DFT results

Within r2SCAN meta-GGA, Ca2 Cd1 Pd2 (C2/c) is found to have a computed VBM–CBM gap of 0.00 eV.
C1 Co1 Ho2 (P21/m) was studied in r2SCAN meta-GGA (remark: 4f levels left out), where its computed VBM–CBM gap equals 0.00 eV.
K1 Li1 O4 S1 (Pna21) was studied in HSE06 hybrid DFT, where its computed VBM–CBM gap equals 7.35 eV.
Cl2 Te2 Th1 (C2/m) was studied in HSE06 hybrid DFT, where its computed VBM–CBM gap equals 1.44 eV.
Within HSE06 hybrid DFT, Cd1 Sn1 Te4 Tl2 (I-42m) is found to have a computed VBM–CBM gap of 1.00 eV.
Within HSE06 hybrid DFT, ordered ZnTe0.2Se0.8 (I-4) is found to have a computed VBM–CBM gap of 2.38 eV.
ordered AlSb0.5P0.5 (I-42d) was studied in HSE06 hybrid DFT, where its computed VBM–CBM gap equals 1.80 eV.
Within HSE06 hybrid DFT, Ag2 Mg1 Se4 Si1 (I-42m) is found to have a computed VBM–CBM gap of 1.79 eV.
Within r²SCAN+rVV10, O12 P4 Rb1 Sc1 (C2/c) is found to have a computed VBM–CBM gap of 5.10 eV.
Cu2 In2 Mg1 S5 (Cm) was studied in HSE06 hybrid DFT, where its computed VBM–CBM gap equals 1.29 eV.
Nb1 O4 Si1 (Pmmn) was studied in HSE06 hybrid DFT, where its computed VBM–CBM gap equals 1.95 eV.
La1 N1 O2 Ti1 (I212121) was studied in DD-r²SCANH with spin-orbit coupling, where its computed VBM–CBM gap equals 2.41 eV.